Computed values

When Si on Ga's site next to a vacancy of Ga in InGaZnO4 (space group P2/m) (with its cations ordered, net spin 1 μB at charge -1 and 0 μB at charge -2, in a metastable form at charge -1) is calculated with DD-r²SCAN (remark: one charge is never the lowest (negative U); such barriers missed their lab check, and real ones can be far lower), the classical electron trapping barrier from configuration-coordinate potential energy curves, defect charge -1 before capture is 0.10 eV, the Marcus-theory energy barrier to electron capture, initial charge -1 is 0.17 eV and the E_b (Marcus), hole capture, q = -2 is 0.15 eV.